First-principles data

YGa2 in P6/mmm by PBE -> density of states within about 0.2 eV of the Fermi level 0.416 states/eV per atom, mean Fermi velocity 6.367 10⁵ m/s